Formula & Space group & System & Functional & Remark & Result \\
\hline
Ge(100)-(2×1), with one OH and one H on each dimer, and every OH on the same side of the row & - & band of the Ge-H stretch of GeH bonded to three Ge (3 modes per cell) at the reacting site after the step O-H* + HfCl4 → O-HfCl3* + HCl, 1.3 nm² cell & DFT-PBEsol & not checked against measurements; the product may have lower forms; rough, from few k-points & infrared intensity (per cell, summed over both in-plane directions) 82 km/mol \\
OH-terminated amorphous SiO$_{2}$ (4.1 OH nm⁻²) & - & reaction O-H* + MoCl5 → O-MoCl4* + HCl at a full inhibitor layer of ethanol (bound by EtOH + OH* → C2H5O* + H2O; 3.4 per nm²), 1.45 nm² surface unit cell & rev-vdW-DF2//r²SCAN+rVV10 & not checked against measurements; one patch of a glass that a learned potential made; the slab has a lower form & transition-state energy (relative to the separated reactants) 1.27 eV; activation barrier (from the adsorbed state) 1.82 eV; shift of the transition-state energy by the inhibitor (inhibited less uninhibited surface, each at its best site) 1.57 eV \\
NbC (niobium(IV) carbide) & Fm$\bar{3}$m, cubic & bound H–vacancy pair, with the vacancy on the Nb site, & DFT-r2SCAN & not checked against measurements & log10 of the vacancies per host atom needed to trap half of the H (100 °C) -25.9; log10 of the vacancies per host atom needed to trap half of the H (400 °C) -14.6; log10 of the vacancies per host atom needed to trap half of the H (800 °C) -9.4 \\
SiHCl$_{3}$/α-Al$_{2}$O$_{3}$(0001) adsorption system, bare surface & - & non-dissociative adsorption, θ = 0.73 nm⁻² & r²SCAN+rVV10 & at best metastable, as a reacted form is lower in r2SCAN+rVV10; a bond of the surface opens & deformation energy of the surface 2.12 eV; deformation energy of the adsorbate 3.35 eV; interaction energy of the deformed adsorbate and surface -6.86 eV; nonlocal dispersion term of the adsorption energy -0.37 eV; zero-point energy change on adsorption 0.05 eV; highest harmonic wavenumber of the adsorbate 1653 cm-1 \\
single K atom on free-standing ML h-BN with an N-rich 5-7 tilt grain boundary (N-N bonds, misorientation 21.8°) & - & as adsorbed, bottom-side approach & r²SCAN+rVV10 & - & Bader charge of K 0.17 e; Hirshfeld moment of K 0.76 μB; net spin moment 1 μB; shortest K-N distance 3.08 Å \\
fragmentation of gaseous MoF$_{4}$(NH$_{2}$)⁺ to MoF$_{3}$(NH$_{2}$)⁺ and a neutral F atom & - & - & ωB97M-V//ωB97X-D3(BJ) & not checked against measurements & dissociation energy at 0 K 3.20 eV \\
the gas-phase ion-pair formation e⁻ + Mn(CO)4 → Mn(CO)3⁻ + CO⁺ + e⁻ & - & - & ωB97M-V//ωB97X-D3(BJ) & not checked against measurements; the double hybrid and the other functionals disagree; a ground state's spin is unsure; spin-contaminated & thermochemical threshold energy at 0 K 14.15 eV \\
Ta (tantalum metal) & Im$\bar{3}$m, cubic & hop of a single Ge impurity into an adjacent Ta vacancy, hop length 2.86 Å, hop vector (0.5, 0.5, 0.5) in units of the lattice vectors a, b, c & RPBE + a wind-force scattering model & the same calculation in r2SCAN missed its lab check; its sign is often wrong in transition metals & electron-wind coefficient K, the wind's effective charge times the resistivity (negative if pushed along the electron flow) (current along the jump) 104 μΩ cm \\
Re$_{3}$B & Cmcm, orthorhombic & - & r²SCAN+SOC & not checked against measurements; the lattice has imaginary phonons at 295 K in one or more functionals & Fermi surface area summed over both spins 29.6 Å⁻²; mean Fermi velocity 4.71 ×10⁵ m/s; density of states at the Fermi level 0.579 states/(eV atom) \\
Br substituting for one Al atom at a depth of 4.9 Å in Al/Sc-terminated Al$_{3}$Sc(111) & - & - & rev-vdW-DF2 & - & height of Br above the clean surface's top atoms -4.74 Å; displacement of Br from the lattice site 0.26 Å; distance from Br to the nearest Sc 2.79 Å; distance from Br to the nearest Al 2.94 Å; Bader charge of Br -0.94 e; largest displacement of a host atom 0.29 Å \\
*Al(C$_{2}$H$_{5}$)$_{2}$ + *TiF$_{4}$ → *Al(C$_{2}$H$_{5}$)$_{2}$F + *TiF$_{3}$ on Al-terminated Al$_{3}$Ti(110) & - & - & RPBE//rev-vdW-DF2 & this method puts whole depositions too far uphill & reaction energy (each species adsorbed separately) 0.56 eV \\
slab model of the tetragonal HfO$_{2}$ (110) surface (P42/nmc, free-standing, 6 cation layers) & - & Miller indices referred to a 3.6 × 3.6 × 5.2 Å cell, 1 H$_{2}$O adsorbed per 26 Å² surface cell on each side & r²SCAN+rVV10 & not checked against measurements & energy of the crystal that it was cut from relative to the bulk monoclinic (P21/c) phase 127.8 meV per cation \\
zinc-blende SiGe & - & substitutional B impurity at the Ge site adjacent to a Si vacancy defect, an ordered alloy, charge 0, spin 1/2, about Cs symmetry, nucleus: Si with 4 Ge at 2.39 to 2.43 Å, 5.95 Å from the atom with the most spin, mean of 2 alike & DFT-HSE06 & the isotropic part lacks core polarization & principal ²⁹Si hyperfine value (smallest in size) -15.4 MHz; principal ²⁹Si hyperfine value (middle in size) -15.9 MHz; principal ²⁹Si hyperfine value (largest in size) -27.7 MHz \\
SiC (silicon carbide) & F$\bar{4}$3m, cubic & (111) coherent twin boundary, twinned by rotation, not reflection, both in-plane axes shortened by 2%, boundary recurring every 36 Å & TASK on r²SCAN geometries & not checked against measurements; a shift away from the gap comes only from the repetition; not converged with the faults' spacing & computed band gap narrowing -0.058 eV; valence band edge relative to the perfect crystal's 0.017 eV; conduction band edge relative to the perfect crystal's 0.076 eV \\
amorphous-phase InGaZnO$_{4}$ & - & Zn atom (bonded to 4 O; 3.24 Å from the defect) at interstitial H (charge -1; as H on metal; nearest metals Ga at 1.6 Å, In at 2.5 Å, In at 2.8 Å, In at 3.1 Å and Ga at 3.2 Å) & DFT-r2SCAN & not checked against measurements; a learned potential made the glass; usually not the lowest form at this charge; without the cell's charged background, about 0.2 eV higher per unit of positive charge; with the core hole its sign may differ & initial-state Zn 1s binding-energy shift (relative to its element's mean in the defect-free film) -0.04 eV; initial-state Zn 1s binding-energy shift (relative to the same atom without the defect) -0.09 eV \\
C2H5 adsorbed on Al-terminated θ-CuAl2(001) precovered with 10.9 N per nm² & - & 1.46 nm² cell & rev-vdW-DF2 & this method missed its lab check on clean surfaces; the surface itself rearranges; may include a further rebuilding of the surface & formation energy (against CH4(g) and H2(g)) 1.13 eV; change in adsorption energy from the clean surface (positive if weaker) 0.28 eV \\